Computed values

compound, case, theory, remark, result
chlorine interstitial (Cl_i) in a-In-Ga-Zn-O with In:Ga:Zn = 1:2:1, "at a site where it rests at charge -1 as a chloride ion, with Cl bonded to Zn at 2.30 Å, In at 2.82 Å, Fermi level at the conduction band minimum, against ½Cl2", DD-PBE0, a learned potential made the glass; not checked against measurements; one site in one model, "E_form, charge state -1 -0.55 eV"
solid Cu(C5H2F7N2)2 (C5H2F7N2 has SMILES N=C(C(F)=C([NH-])C(F)(F)F)C(F)(F)F), "molecular crystal, space group P-1, 4 formula units per primitive cell", rev-vdW-DF2, "this method missed its lab check on differences between like compounds; probably too high, as the crystal has no thermal expansion or disorder", "molar sublimation entropy Δ_subS_m(298 K, 1 bar) 242 J/(mol K)"